{"compound": "monoclinic zirconium(IV) oxide", "system": "C substitutional on O (C_O), on the O site with 4 Zr neighbours at a mean 2.21 Å, net spin 1 μB at charge -1 and 0 μB at charge -2", "method": "DD-r2SCAN", "remark": "one charge is never the lowest (negative U); such values missed their lab check", "vertical optical emission energy, conduction band to defect, charge -1 before capture [eV]": 1.79, "vertical optical transition energy for electron ionization at q = -2 [eV]": 3.71}
{"compound": "m-hafnium(IV) oxide", "system": "vacancy–Ti complex (V_O–Ti_Hf), on the O site with 3 Hf neighbours at a mean 2.08 Å, net spin 1 μB at charge +1 and 2 μB at charge 0", "method": "HISS", "remark": "such values missed their lab check", "vertical optical emission energy, conduction band to defect, charge +1 before capture [eV]": 0.62, "vertical optical transition energy for electron ionization at q = 0 [eV]": 3.02}